| compound | space group | case | theory | result |
|---|---|---|---|---|
| Ta3VZr4C4N4 | P3m1 | W substituting for Ta, 1 in 6 | PBEsol | lattice constant a 6.059 Å; lattice constant c 5.725 Å; mean distance from the doped site to its 6 nearest neighbours 2.182 Å; change in volume per atom -0.674 % |
| GaSb₃Se₄Te₂ | - | sheet | r2SCAN | lattice constant a 4.033 Å; lattice constant b 7.253 Å; height between the outermost atoms 6.770 Å |
| As₃Ga₄In₂N₃ | P3m1 | - | PBE | lattice constant a 3.740 Å; lattice constant c 18.74 Å |
| AgCu₅Sn₂ | Pmm2 | - | PBE | lattice constant a 4.377 Å; lattice constant b 5.844 Å; lattice constant c 4.850 Å |